Computed values

Task: estimate the r²SCAN+U result for Cs₂Mn(SO₄)F₃ (P2₁/c, #14).
Answer: elastic stiffness C44 12.8 GPa, elastic stiffness C55 9.4 GPa, elastic stiffness C66 12.6 GPa, elastic stiffness C15 0.4 GPa, elastic stiffness C25 0.2 GPa and elastic stiffness C35 0.5 GPa

Task: estimate the r2SCAN result for KV₂SbO₈ (Pnma, #62).
Answer: elastic stiffness C11 46.4 GPa, elastic stiffness C12 25.8 GPa, elastic stiffness C13 10.7 GPa, elastic stiffness C22 148 GPa, elastic stiffness C23 18.9 GPa and elastic stiffness C33 68.5 GPa

Q: What does r2SCAN give for Mg₅NiCu₄ (P4/mmm, #123)?
A: The elastic stiffness C11 is 105 GPa, the elastic stiffness C12 is 66.4 GPa, the elastic stiffness C13 is 70.0 GPa, the elastic stiffness C33 is 97.3 GPa, the elastic stiffness C44 is 71.7 GPa and the elastic stiffness C66 is 69.4 GPa.

Task: estimate the r²SCAN+rVV10 result for Cu₂Se₃O₆ (P1̄, #2).
Answer: elastic stiffness C11 49.4 GPa, elastic stiffness C12 22.3 GPa, elastic stiffness C13 23.5 GPa, elastic stiffness C22 33.2 GPa, elastic stiffness C23 11.6 GPa and elastic stiffness C33 64.6 GPa